{"formula": "LuInSc2Tl4Se8", "sg": "C2/m", "xc": "r²SCAN", "formation energy referenced to the P2/m phases of LuScTl₂Se₄ and InScTl₂Se₄ [meV atom⁻¹]": 5.662}